Calculated properties

1. hcp Ru (10-11)[1-210] symmetrical tilt grain boundary containing Si, substituted for Ru, areal solute concentration 2.53 atoms/nm²: PBEsol + Landauer transport (remark: the same calculation in r2SCAN missed its lab check on pure metals' clean boundaries; may not be converged) solute-induced increase in specific grain boundary resistance 0.258 fΩ m², Sharvin-corrected specific resistance 0.541 fΩ m², mean electron reflection probability 46.7 %, area-normalized Landauer conductance 0.8621 ×10¹⁵ S/m²
2. the aqueous cleavage of the Ge-O bond of GeH2(SiH3)-OH (a cluster model of SiGe) by F⁻, 3 further explicit waters, etchant at 1 mol/L, associative path: ωB97M-V/C-PCM//B3LYP-D4 (remark: this method missed its lab check; no saddle was found, so a constrained structure stands in for it) free energy of the Ge–F bond-forming transition state TS1 relative to the isolated reactants at 25 °C 49.7 kJ/mol, Gibbs free energy of TS3 (Ge-O bond cleavage) relative to the separated reactants at 25 °C 86.3 kJ/mol
3. InGaZnO4 (amorphous, low density, 4.75 g/cm³), In atom (neighbours O at 2.07, 2.07, 2.12, 2.20 and 2.26 Å; nearest metal Zn at 2.78 Å; 2.59 Å from the defect) at an O vacancy (charge +1; the missing O was bonded to 2 In, 1 Ga and 1 Zn; nearest metals Ga at 2.1 Å, In at 2.1 Å, Zn at 2.6 Å, In at 2.6 Å and Zn at 3.5 Å): r2SCAN (remark: not checked against measurements; a learned potential made the glass; this method's Ga and In couplings were 30 to 70% too small in two measured radicals; the isotropic part lacks core polarization; this form is never the stable one in HSE06) isotropic part of the ¹¹⁵In hyperfine tensor 103 MHz, ¹¹⁵In HFCC (smallest-magnitude principal component) 101 MHz, principal ¹¹⁵In hyperfine coupling constant of intermediate magnitude 101 MHz, principal hyperfine parameter Aii of ¹¹⁵In (largest in magnitude) 105 MHz
4. the reaction AlF2* → AlF* + F* on Al/Rh-terminated RhAl(110): harmonic transition-state theory on rev-vdW-DF2 (remark: this method missed its lab check on barriers) log10 of the forward rate coefficient in s⁻¹ at 200 °C 4.3, log10 of the forward rate coefficient in s⁻¹ at 300 °C 5.8, log10 of the forward rate coefficient in s⁻¹ at 400 °C 6.9, log10(k_rev/s⁻¹) at 300 °C, per site at unit coverages 10.8
5. OZn, Fe substituting for Zn (FeZn), lowest-energy configuration for each charge state: HSE06 (remark: not checked against measurements) relaxation volume of the defect with charge 0 1.4 Å³, strain derivative of the formation energy in charge state 0 under tensile biaxial strain in the (001) plane -19 meV/%, strain sensitivity of the defect formation energy under [100] uniaxial tensile stress, signed minimum over orientations (q = 0) -9 meV/%, dE_f/dε for uniaxial stress ∥ [100] (ε > 0 in tension, q = 0, max. over orientations) 2 meV/%
6. gas-phase dissociative electron attachment e⁻ + Se2 → Se⁻ + Se, parent molecule: diselenium: B2GP-PLYP-D3(BJ)//ωB97X-D3(BJ) (remark: not checked against measurements) thermodynamic threshold (T = 0 K) 1.40 eV
7. non-crystalline In-Ga oxide of metal composition In:Ga = 3:1, Ga atom (neighbours O at 1.81, 1.85 and 1.86 Å; H at 1.64 Å; nearest metal In at 3.07 Å; 1.63 Å from the defect) at an O vacancy holding one H (charge -1; as H on metal; the missing O was bonded to 3 In and 1 Ga; nearest metals Ga at 1.6 Å, In at 2.3 Å, In at 2.6 Å, In at 3.0 Å and In at 3.6 Å): LAK on r²SCAN geometries (remark: such values missed their lab check; a learned potential made the glass; it may ionize in a larger cell; metals trap two of the electrons, and in HSE06 such forms are almost never as stable as charge +1) ⁷¹Ga quadrupole coupling constant (C_Q) -10.7 MHz, ηQ 0.65
8. V_O defect in the interface region of Al2O3 on Ge(001), 3.5 Å inside amorphous Al2O3 from interface 1 between Al2O3 and the upper (001) surface of Ge, 3-fold Al-coordinated site: HSE06 (remark: one site in one model; a metastable level; this method missed its lab check) (+1/0) charge transition level above the Ge VBM 0.60 eV, (+1/0) charge transition level below the CBM of Ge 0.06 eV, +1/0 trap level above the valence band edge of amorphous Al2O3 2.87 eV, EC − Et (+1/0, a-Al2O3) 2.56 eV
9. gas-phase reaction Hf(MeCp)2Me(OMe) → Hf(MeCp)Me(OMe) + MeCp: a collision-limit estimate on PBE0-D3(BJ) (remark: not checked against measurements) log10 of the upper limit to the high-pressure-limit rate constant (s⁻¹) at 200 °C -19.5, log10 of the upper limit to the high-pressure-limit rate constant (s⁻¹) at 300 °C -12.3, log10 of the upper limit to the high-pressure-limit rate constant (s⁻¹) at 400 °C -7.3
10. α-cristobalite SiO2(101) surface with 4.9 single silanol groups per nm², N atom (in C4H11N2, which has no bond to the surface; bonded to H and 2 C; donating an H bond to O; N-C 1.32 to 1.45 Å) of reacted N,N'-dimethylacetamidine (turned into C4H11N2 (with H from the slab, with no bond to the surface)), adsorbed at a surface density of 0.61 × 10¹⁴ per cm²: HSE06 ΔSCF on r²SCAN+rVV10 geometries (remark: not checked against measurements; other products may be lower) core-level N 1s binding-energy shift (relative to N bonded to H and 2 C in gaseous HMe-amd) 1.25 eV
11. w-AlN with 12.5% of the cation sites occupied by Mg and 12.5% by Zr (dopants in fully substituted c-axis columns), no external stress, supercell composition Al36Mg6Zr6N48, one polar domain: HSE06 (remark: the same calculation in r2SCAN+rVV10 missed its lab check) d33 10.2 pm/V, d31 -4.0 pm/V, d15 -2.6 pm/V, effective d33,f of a film clamped by its substrate, along c 7.03 pm/V
12. gas-phase ion-pair formation e⁻ + SiH2(nBu) → SiH(nBu)⁺ + H⁻ + e⁻: CCSD(T)//ωB97X-D3(BJ) (remark: not checked against measurements) thermodynamic threshold (T = 0 K) 9.76 eV